Computed values

the product complex of the gas-phase silylation RhCl3 + SiHCl3 → Rh(SiCl3)Cl2 + HCl, singlet
functional: PW6B95-D3(BJ)//ωB97X-D3(BJ)
remark: not checked against measurements; a ground state's spin is unsure
enthalpy at 298 K relative to the separated reactants: -151.7 kJ/mol

elemental silicon (Fd-3m, No. 227), Zn_Si at the extrinsic Frank partial, Burgers vector 1/3⟨111⟩, line along ⟨110⟩, fault plane (111), core structure: 5/7 ring, with every atom fourfold, one defect per 15.4 Å of line
functional: HSE06 on r2SCAN geometries
remark: not checked against measurements
most stable charge state (at the core, Fermi level at mid-gap): 0.00 e
most stable charge state (in the bulk, Fermi level at mid-gap): -1 e
transition level above the bulk valence band (+1/0, in the bulk): 0.04 eV
transition level above the bulk valence band (0/-1, in the bulk): 0.23 eV
transition level above the bulk valence band (-1/-2, in the bulk): 0.65 eV

low quartz (silicon dioxide), potassium in an interstitial position paired with a zirconium dopant on a silicon site, charge +1, atom: Zr with 4 O at 1.93 to 1.96 Å, part of the defect
functional: r2SCAN ΔSCF
remark: such values missed their lab check, which had only other elements
core-level Zr 3d binding-energy shift (relative to Zr on Si's site at charge 0): 1.01 eV
initial-state part of the Zr 3d shift (relative to Zr on Si's site at charge 0): 1.06 eV
final-state (screening) part of the Zr 3d shift (relative to Zr on Si's site at charge 0): -0.05 eV

non-crystalline Ga-Zn oxide of metal composition Ga:Zn = 2:1, O atom (bonded to 2 Ga and 1 Zn; 2.41 Å from the defect) at interstitial H (charge +1; as a hydroxyl; nearest metals Ga at 2.3 Å, Ga at 2.5 Å, Ga at 2.5 Å, Ga at 2.7 Å and Zn at 2.8 Å)
functional: HSE06 on r2SCAN geometries
remark: such values missed their lab check; a learned potential made the glass; includes a lasting rearrangement of the glass
quadrupole coupling C_Q of ¹⁷O: 5.35 MHz

oxidative addition reaction IrCl(CO)2 + CH3CH2I → Ir(C2H5)ClI(CO)2 in the gas phase
functional: transition-state theory with Eckart tunneling on ωB97M-V//ωB97X-D3(BJ)
remark: this method missed its lab check on rates; may be far slower at low pressure; backside and radical paths weren't searched
log10 of the rate constant in cm³ molecule⁻¹ s⁻¹ (100 °C, high-pressure limit): -16.9
log10 of the rate constant in cm³ molecule⁻¹ s⁻¹ (200 °C, high-pressure limit): -16.5
log10 of the rate constant in cm³ molecule⁻¹ s⁻¹ (300 °C, high-pressure limit): -16.3
log10 of the rate constant in cm³ molecule⁻¹ s⁻¹ (400 °C, high-pressure limit): -16.1

the gas-phase dissociation BMe2(tBu) → BMe(tBu) + CH3
functional: ωB97M-V//ωB97X-D3(BJ)
remark: not checked against measurements
bond dissociation energy at 0 K: 4.49 eV

beta-gallia (C2/m, No. 12), oxygen vacancy defect paired with a zinc dopant on a gallium site, charge +1, on the O site with 3 Ga at 1.84 to 1.94 Å and the Ga site with 4 O at 1.84 to 1.87 Å, atom: Ga with 5 O at 1.89 to 2.02 Å, 2.2 Å from the defect
functional: r2SCAN ΔSCF
remark: such values missed their lab check, which had only other elements
core-level Ga 2p binding-energy shift (relative to the same site in the perfect crystal): 0.90 eV
core-level Ga 2p binding-energy shift (relative to the mean over Ga's sites in the perfect crystal): 0.85 eV
initial-state part of the Ga 2p shift (relative to the same site in the perfect crystal): 0.97 eV
final-state (screening) part of the Ga 2p shift (relative to the same site in the perfect crystal): -0.07 eV

the reaction cyclo[CH2CH2CH2CHCH]* → cyclo[CH2CH2CHCHCH]* + H* on Si-terminated HfSi(210) (axes b < c < a)
functional: RPBE//rev-vdW-DF2
activation barrier from the adsorbed reactant: 1.22 eV
energy of the transition state relative to the gas-phase reactant: 1.18 eV

subsurface interstitial H under the stepped Rh(211) surface, the most weakly bound atom of an adsorbed layer of 9.9 H atoms/nm² (7 per cell), with the others left on the surface, most stable site up to 2.15 Å deep
functional: rev-vdW-DF2
vibrational frequency of H in the fixed host (lowest of three modes): 658 cm⁻¹
vibrational frequency of H in the fixed host (middle of three modes): 706 cm⁻¹
vibrational frequency of H in the fixed host (highest of three modes): 749 cm⁻¹

beta-trisilicon tetranitride, mercury dopant on a silicon site, charge -1, spin 1/2, about Cs symmetry, nucleus: Si with 4 N at 1.69 to 1.73 Å, 1.69 Å from the atom with the most spin
functional: DD-PBE0 on HSE06 geometries
net spin on the atom (in its Voronoi cell): 0.006 electrons

monoclinic hafnium dioxide (P21/c, No. 14), oxygen vacancy defect paired with a niobium dopant on a hafnium site, charge -3, spin 1, on the O site with 3 Hf at a mean 2.08 Å, about C1 symmetry, nucleus: Nb with 4 O at 2.10 to 2.24 Å and 1 Hf at 2.78 Å, part of the defect and with the most spin
functional: PBEsol on HSE06 geometries
remark: not checked against measurements; the ground state is unsure
quadrupole coupling eQVzz/h of ⁹³Nb: -66.1 MHz

silicon carbodiimide nitride (Aea2, No. 41), lead dopant on a carbon site
functional: r2SCAN
remark: this charge state isn't settled
Bader charge of the Pb atom (defect charge +2): 1.38 e

wurtzite indium(III) nitride (P63mc, No. 186), nitrogen monovacancy (V_N), in the q = +1 charge state
functional: r2SCAN + T-matrix
remark: not checked against measurements; the defect's scattering is probably a little low; a charged defect's resonance can depend on the cell's size; a lower structure may have been missed; this charge state may not be the stable one
lowest resonant phonon-scattering frequency (sharp or broad, from the scattering phase shifts): 1.5 THz

Mg-segregated W(001)/TiN(001) coincidence interface, Γ = 1/0.80 atoms/nm², 8:9 interface supercell, twisted by 45°, TiN lattice strained -0.2% and -0.2%
functional: RPBE
remark: the same calculation in r2SCAN missed its lab check; an idealized interface, with no sites tried inside the TiN
Rice-Wang change in the work of separation per solute atom (negative if embrittling) (solute on the TiN fracture surface): 1.22 eV

Li2Sn5 (P4/mbm), r2SCAN structure
functional: LAK
mean Fermi velocity: 12.4 ×10⁵ m/s

ZnO in the flat-layer P6_3/mmc-type hexagonal structure (planarity imposed), with Li on 4.17% and Y on 4.17% of cation sites, stress-free, Zn44Li2Y2O48 SQS supercell, one configuration
functional: HSE06 on r2SCAN+rVV10 geometries
remark: not checked against measurements
energy relative to the wurtzite phase: 106.5 meV per formula unit

silicon dangling bond with two Si neighbors and one O neighbor, near the interface between Si(001) and Al2O3, 0.6 Å into the Si from interface 2, the lower (001) face of Si against Al2O3, total charge 0, reaction: Si-H + HF → Si-F + H2
functional: r2SCAN
remark: one path at one site in one model; not checked against measurements
energy of the initial state relative to the neutral passivated site alone and HF in the gas: 0.02 eV
energy of the final state relative to the neutral passivated site alone and HF in the gas: -1.16 eV
reaction energy from separated reactants to separated products: -1.36 eV

dicobalt hexacarbonyl tert-butylacetylene adsorbed on bare W(110), coverage 0.67 per nm², intact
functional: rev-vdW-DF2
remark: the same calculation in r2SCAN+rVV10 missed its lab check; partly dissociated, with a bond stretched by over 18%
adsorption energy (negative if bound): -8.73 eV

amorphous Ga-Zn oxide (Ga:Zn = 1:2), Zn atom (neighbours O at 1.87, 1.98, 1.99 and 2.22 Å; nearest metal Zn at 2.72 Å; 3.55 Å from the defect) at interstitial H (charge +1; as a hydroxyl; nearest metals Zn at 2.4 Å, Zn at 2.5 Å, Zn at 2.6 Å, Zn at 3.2 Å and Zn at 3.2 Å)
functional: r2SCAN ΔSCF
remark: not checked against measurements; a learned potential made the glass; without the cell's charged background, about 0.2 eV higher per unit of positive charge
core-level Zn 2p binding-energy shift (relative to its element's mean in the defect-free film): 0.60 eV

zinc-blende gallium(III) arsenide, nitrogen dopant on an arsenic site paired with antisite gallium on the arsenic sublattice, charge +1, spin 1/2, about C1 symmetry, nucleus: As with 4 Ga at 2.44 to 2.47 Å, 4.16 Å from the atom with the most spin
functional: r2SCAN on HSE06 geometries
quadrupole coupling eQVzz/h of ⁷⁵As: 12.4 MHz
net spin on the atom (in its Voronoi cell): 0.044 electrons

amorphous InGaZnO_x (In/Ga/Zn molar ratio 4/1/1), Zn atom (bonded to 4 O; 3.56 Å from the defect) at an O vacancy (charge 0; the missing O was bonded to 2 In, 1 Ga and 1 Zn; nearest metals Zn at 1.7 Å, Ga at 1.7 Å, In at 2.4 Å, In at 2.4 Å and Ga at 3.3 Å)
functional: r2SCAN
remark: not checked against measurements; a learned potential made the glass; with the core hole its sign may differ
initial-state Zn 1s binding-energy shift (relative to its element's mean in the defect-free film): -0.23 eV
initial-state Zn 1s binding-energy shift (relative to the same atom without the defect): 0.07 eV

non-crystalline In-Ga oxide of metal composition In:Ga = 1:5, Ga atom (bonded to 4 O; 2.38 Å from the defect) at an O vacancy (charge +2; the missing O was bonded to 3 Ga; nearest metals Ga at 2.1 Å, Ga at 2.4 Å, Ga at 3.0 Å, Ga at 3.1 Å and Ga at 3.6 Å)
functional: r2SCAN
remark: such values missed their lab check; a learned potential made the glass; includes a lasting rearrangement of the glass
quadrupole coupling C_Q of ⁷¹Ga: -23.0 MHz
field-gradient asymmetry η: 0.56

amorphous InGaZnO_x (In/Ga/Zn molar ratio 2/1/2), O atom (bonded to 2 In, 1 Ga and 1 Zn; 3.42 Å from the defect) at an O vacancy holding one H (charge -1; as H on metal; the missing O was bonded to 3 In and 1 Zn; nearest metals In at 1.8 Å, In at 2.2 Å, Zn at 2.2 Å, In at 2.3 Å and Zn at 3.7 Å)
functional: LAK on r2SCAN geometries
remark: such values missed their lab check; a learned potential made the glass; it may ionize in a larger cell; metals trap two of the electrons, and in HSE06 such forms are almost never as stable as charge +1
quadrupole coupling C_Q of ¹⁷O: -2.17 MHz

gas-phase protolysis Ti(N(CH3)2)2Cl2 + HCl → Ti(N(CH3)2)Cl3 + HN(CH3)2
functional: ωB97X-D3(BJ)
Ti-Cl distance (new bond in the first product): 2.20 Å
Ti-Cl Mayer bond order (new bond in the first product): 1.08
Hirshfeld charge on the Ti in the first product: 0.43 e
H-N distance (new bond in the second product): 1.01 Å
H-N Mayer bond order (new bond in the second product): 0.98